Computed values

crystal, system, functional, remark, free-surface segregation energy from a substitutional site in bulk Cu (negative if bound) (solute at its most stable site on either fracture surface) [eV]
sigma-5 (210)[001] symmetric tilt grain boundary in fcc Cu with Mn impurity, 0.86 nm² per solute atom, r2SCAN, not checked against measurements, -0.22